DFT results

Task: estimate the TM result for a neutral Si vacancy in V5RhSi2 (P-4m2) (32-atom cell).
Answer: DOS within ~0.4 eV of E<sub>F</sub> 0.745 states/eV per atom

Q: What does DFT-r2SCAN give for Ti replacing vanadium (Ti<sub>V</sub>) in VW<sub>2</sub>B<sub>2</sub> (P4/mbm) (1 of 6 replaced)?
A: The DOS within ~0.4 eV of E<sub>F</sub> is 0.408 states/eV per atom.

Q: What does DFT-r2SCAN give for a neutral In vacancy (V<sub>In</sub>) in HfPd<sub>6</sub>In (P4/mmm) (periodic cell with 32 atoms)?
A: The DOS within ~0.4 eV of E<sub>F</sub> is 0.607 states/eV per atom.

Task: estimate the TM result for a neutral Ce vacancy (V<sub>Ce</sub>) in CeAgCd<sub>2</sub> (Fm-3m) (periodic cell with 32 atoms).
Answer: DOS within ~0.4 eV of E<sub>F</sub> 1.082 states/eV per atom, spin polarization near E<sub>F</sub> 43.48 %, net spin magnetic moment per cell 6.844 μB and largest atomic spin magnetic moment 0.899 μB